First-principles data

1. wolfram in Im-3m, cubic, Ar_W at the 71° mixed 1/2⟨111⟩ dislocation, Burgers vector b = 1/2⟨111⟩, ξ = ⟨111⟩, glide on (110), linear defect density of 1 per 8.2 Å: DFT (PBEsol) (remark: the same calculation in r2SCAN missed its lab check) defect–dislocation interaction energy, with attraction counted as positive 2.31 eV
2. carborundum in P6_3mc, hexagonal, N_C at the C core of the vacancy-type Frank partial dislocation, 4H, 1/4[0001] Burgers vector, ⟨11-20⟩ line, (0001) fault, lowest core configuration found, one defect per 12.3 Å of dislocation line: dielectric-dependent r²SCAN hybrid on r²SCAN geometries (remark: the same calculation in r2SCAN missed its lab check in Si) binding energy to the dislocation in charge state +1 (positive = attractive) 0.85 eV
3. platinum in Fm-3m, cubic, Rh solute substituting for Pt at the 60° dislocation with Burgers vector 1/2⟨110⟩, Burgers vector b = 1/2⟨110⟩, ξ = ⟨110⟩, glide on (111), linear defect density of 1 per 8.3 Å: DFT (PBEsol) (remark: the same calculation in r2SCAN missed its lab check in other metals; only the best place tried, as it's hardly bound or is repelled) defect–dislocation interaction energy, with attraction counted as positive 0.02 eV
4. gold in Fm-3m, cubic, Ar solute substituting for Au at the 60° dislocation with Burgers vector 1/2⟨110⟩, Burgers vector b = 1/2⟨110⟩, ξ = ⟨110⟩, glide on (111), linear defect density of 1 per 8.7 Å: r²SCAN on PBEsol geometries (remark: this method missed its lab check in other metals) defect–dislocation interaction energy, with attraction counted as positive 0.57 eV
5. gallium mononitride in P6_3mc, hexagonal, Sn substituting for Ga at an a-type threading edge dislocation (TED), Burgers vector 1/3⟨11-20⟩, line along [0001], glide plane (1-100), core structure: 8 ring, one defect per 10.4 Å of line: r2SCAN meta-GGA (remark: this method missed its lab check in Si; the clean core has a lower form, which was corrected for) binding energy to the dislocation in charge state +1 (positive = attractive) 1.22 eV
6. elemental silicon in Fd-3m, cubic, Ru_i at the 90° Shockley partial, Burgers vector 1/6⟨112⟩, line along ⟨110⟩, glide plane (111), core structure: glide set, with the single-period reconstruction, one defect per 15.4 Å of line: r2SCAN meta-GGA (remark: this method missed its lab check) dislocation binding energy for a Fermi level 0.08 eV above the valence band maximum, positive if attractive 1.14 eV, dislocation binding energy for a Fermi level 0.59 eV above the valence band maximum, positive if attractive 1.14 eV
7. Ta in Im-3m, Rh on Ta's site at the 1/2⟨111⟩ 71° mixed dislocation, Burgers vector 1/2⟨111⟩, line along ⟨111⟩, glide plane (110), one defect per 8.5 Å of line: r²SCAN on PBEsol geometries (remark: this method missed its lab check) defect–dislocation interaction energy, with attraction counted as positive 0.43 eV
8. zinc monoxide in P6_3mc, hexagonal, Na_Zn at the perfect basal screw dislocation, Burgers vector 1/3⟨11-20⟩, line along ⟨11-20⟩, core structure: shuffle set, in the middle of a six-membered ring, one defect per 12.9 Å of line: r2SCAN meta-GGA (remark: this method missed its lab check in Si) binding energy to the dislocation in charge state -1 (positive = attractive) 0.59 eV
9. gallium monoarsenide in F-43m, cubic, substitutional Ti on the Ga site at the As-core 30° Shockley partial, Burgers vector 1/6⟨112⟩, line along ⟨110⟩, glide plane (111), core structure: glide set, with its core atoms paired along the line, one defect per 16.0 Å of line: r2SCAN meta-GGA (remark: this method missed its lab check in Si; includes the potential of a charged line, which depends on the cell) dislocation binding energy for a Fermi level 0.1 eV above the valence band maximum, positive if attractive 0.20 eV, dislocation binding energy for a Fermi level 0.65 eV above the valence band maximum, positive if attractive 0.98 eV
10. germanium in Fd-3m, cubic, C interstitial at the Lomer dislocation, Burgers vector 1/2⟨110⟩, line along ⟨110⟩, glide plane (001), core structure: 5/7 ring, one defect per 16.1 Å of line: r2SCAN meta-GGA (remark: this method missed its lab check in Si; may be much too strong, as the cell's other dislocations add to the shear; the clean dislocation would itself be charged; the crystal between the cell's cores is strongly sheared) binding energy to the dislocation, positive if they attract, Fermi level 12% of the way up the gap, charge 0 at the core and +1 in the bulk 1.60 eV
11. columbium in Im-3m, cubic, Nb-site Cr impurity at the screw dislocation (b = 1/2⟨111⟩), dislocation with b = 1/2⟨111⟩ lying along ⟨111⟩, defect–image distance 8.5 Å along the line: DFT (PBEsol) (remark: the same calculation in r2SCAN missed its lab check in other metals; only the best place tried, as it's hardly bound or is repelled) defect–dislocation interaction energy, with attraction counted as positive 0.02 eV
12. gallium monophosphide in F-43m, cubic, carbon on the phosphorus sublattice at the P-core 30° Shockley partial dislocation, Burgers vector 1/6⟨112⟩, line along ⟨110⟩, glide plane (111), core structure: glide set, with its core atoms paired along the line, one defect per 15.4 Å of line: r2SCAN meta-GGA (remark: this method missed its lab check in Si; includes the potential of a charged line, which depends on the cell) dislocation binding energy for a Fermi level 0.29 eV above the valence band maximum, positive if attractive 0.50 eV, dislocation binding energy for a Fermi level 1 eV above the valence band maximum, positive if attractive 0.51 eV
13. zinc monosulfide in F-43m, cubic, nitrogen on the sulfur sublattice at the S-core 30° Shockley partial dislocation, Burgers vector 1/6⟨112⟩, line along ⟨110⟩, glide plane (111), core structure: glide set, unreconstructed, one defect per 15.2 Å of line: HSE06 on r²SCAN geometries (remark: the same calculation in r2SCAN missed its lab check in Si; includes the potential of a charged line, which depends on the cell) binding energy to the dislocation in charge state -1 (positive = attractive) -0.44 eV
14. InP in F-43m, Ga on P's site at the P core of the 90° Shockley partial, Burgers vector 1/6⟨112⟩, line along ⟨110⟩, glide plane (111), core structure: glide set, with the double-period reconstruction, one defect per 16.7 Å of line: HSE06 on r²SCAN geometries (remark: the same calculation in r2SCAN missed its lab check in Si) binding energy to the dislocation in charge state 0 (positive = attractive) 1.91 eV, binding energy to the dislocation in charge state -1 (positive = attractive) 1.94 eV, binding energy to the dislocation in charge state -2 (positive = attractive) 2.06 eV
15. carbon in Fd-3m, cubic, N_C at a Lomer edge dislocation, Burgers vector 1/2⟨110⟩, line along ⟨110⟩, glide plane (001), core structure: 5/7 ring, one defect per 10.1 Å of line: HSE06 on r²SCAN geometries (remark: the same calculation in r2SCAN missed its lab check in Si; may be much too strong, as the cell's other dislocations add to the shear; the crystal between the cell's cores is strongly sheared) binding energy to the dislocation (positive = attractive) for a mid-gap Fermi level, charge state 0 at the core and +1 in the bulk 1.89 eV, binding energy to the dislocation in charge state +1 (positive = attractive) 0.93 eV, binding energy to the dislocation in charge state 0 (positive = attractive) 2.68 eV, binding energy to the dislocation in charge state -1 (positive = attractive) 3.81 eV
16. metallic silver in Fm-3m, cubic, Ag-site W impurity at the edge dislocation (b = 1/2⟨110⟩), Burgers vector b = 1/2⟨110⟩, ξ = ⟨112⟩, glide on (111), linear defect density of 1 per 9.9 Å: DFT (PBEsol) (remark: the same calculation in r2SCAN missed its lab check; only the best place tried, as it's hardly bound or is repelled) defect–dislocation interaction energy, with attraction counted as positive -0.01 eV